Computed values

Crystal & System & Functional & Remark & Vacuum level difference between the polar faces (positive minus negative) [eV] \\
\hline
substrate-free HfO2 film with a thickness of 8 cation layers, cut parallel to the (101) plane of the polar Pca21 crystal & polar axis c, at +3% biaxial strain, bare & r²SCAN on r²SCAN+rVV10 geometries & not checked against measurements; it may have no barrier to the lower form; only metastable & -1.46 \\
substrate-free ZrO2 film with a thickness of 8 cation layers, cut parallel to the (011) plane of the polar Pca21 crystal & polar axis c, with 1 H2O taken up on each face and 1 × (H⁺ taken off on the positive face and H⁺ added on the negative face) per 38 Å² cell & r²SCAN on r²SCAN+rVV10 geometries & not checked against measurements; sensitive to the arrangement of H & 0.12 \\
substrate-free Hf0.5Zr0.5O2 film with a thickness of 8 cation layers, cut parallel to the (011) plane of the polar Pca21 crystal & polar axis c, Hf and Zr in alternate planes, with 2 H2O taken up on each face per 37 Å² cell & LDA on r²SCAN+rVV10 geometries & not checked against measurements; it may have no barrier to the lower form; sensitive to the arrangement of H; only metastable & -1.98 \\